According to rev-vdW-DF2, ordered GeS0.5Se0.5 in #11 (+3% shear strain between [100] and [010]) (remark: doubtful) has an effective mass of electrons of 0.24 m_0.
At the PBE+D3(BJ) level, PbSiN2 in R3m shows an effective mass of electrons of 0.40 m_0.
At the PBEsol level, Rb2LiSbI6 in #225 shows an effective mass of electrons of 0.33 m_0.
At the PBE level, BaZnOSe in Pm (-3% biaxial strain in the (001) plane) shows an effective mass of electrons of 0.35 m_0.
According to LDA+U, MgTiSe3 in #99 has an effective mass of electrons of 0.63 m_0.
According to vdW-DF-cx, Ca2SnTiO6 in #123 has an effective mass of electrons of 0.63 m_0.
According to PBEsol, Li2SnO2 in P-3m1 has an effective mass of electrons of 0.52 m_0.
At the PBE level, Na5LiF6 in #12 (-0.5% uniaxial strain along [100]) shows an effective mass of electrons of 0.59 m_0.
At the PBE level, ScCu2InO4 in #164 shows an effective mass of electrons of 0.49 m_0.
According to PBEsol, cubic CsPbBr3 in #221 (+0.75% shear strain between [001] and [110]) has an effective mass of electrons of 0.19 m_0.
According to PBE, ScY2AlN4 in #111 has an effective mass of electrons of 0.34 m_0.
At the PBE level, HgCd3S3Se in P3m1 (remark: doubtful: the gap is so narrow that the bands may be inverted) shows an effective mass of electrons of 0.05 m_0.
According to LDA, TiSi4C5 in R3m (at 6 GPa) has an effective mass of electrons of 1.09 m_0.
At the PBE+D4 level, K5AgS3 in #189 (+1.5% biaxial strain in the (0001) plane) shows an effective mass of electrons of 0.31 m_0.
At the r2SCAN level, cubic double perovskite Cs2NaBiI6 (+0.75% biaxial strain in the (111) plane) (remark: doubtful) shows an effective mass of electrons of 0.35 m_0.
According to mBJ, SnZnO2 in #99 (at 1.5 GPa) has an effective mass of electrons of 0.53 m_0.
According to PBEsol, GeBi2Sb2Te7 in #156 (remark: doubtful: the gap is so narrow that the bands may be inverted) has an effective mass of electrons of 0.12 m_0.
At the PBEsol level, SiSe2 in #180 shows an effective mass of electrons of 0.16 m_0.
At the r2SCAN+rVV10 level, ScGaO3 in #62 shows an effective mass of electrons of 0.73 m_0.
According to PBEsol, LaYCr2O6 in R3 (remark: doubtful) has an effective mass of electrons of 0.96 m_0.
According to PBEsol, Zr2SiGeO8 in #47 has an effective mass of electrons of 0.38 m_0.
According to PBE, ordered In1.5Al0.5O3 in #146 (-1.6% biaxial strain in the (0001) plane) has an effective mass of electrons of 0.20 m_0.
At the r2SCAN level, Pb2HfZrO6 in #123 (remark: doubtful) shows an effective mass of electrons of 0.29 m_0.
According to PW91, PbAl2HfO6 in #44 has an effective mass of electrons of 1.13 m_0.
According to r2SCAN, In2MoO6 in #136 has an effective mass of electrons of 0.65 m_0.
At the revPBE+D3(BJ) level, Mg2CdZnO4 in #6 (+1.6% biaxial strain in the (001) plane, other dimensions held) shows an effective mass of electrons of 0.25 m_0.
At the PBEsol level, ordered Hf0.4Zr0.6O2 in #12 (+1.5% shear strain between [001] and [010]) shows an effective mass of electrons of 0.82 m_0.
At the LDA level, CdHgZn3S5 in R3m (-0.75% biaxial strain in the (11-20) plane) shows an effective mass of electrons of 0.11 m_0.
According to PBEsol, Al3V3N8 in #6 (+1% biaxial strain in the (100) plane) (remark: doubtful) has an effective mass of electrons of 1.20 m_0.
At the PBE level, LaYSc2O6 in #6 shows an effective mass of electrons of 1.14 m_0.
At the LDA level, Sn3ZnO4 in #99 shows an effective mass of electrons of 0.45 m_0.
At the PBE+D3(BJ) level, NaH4GaO4 in #10 shows an effective mass of electrons of 0.42 m_0.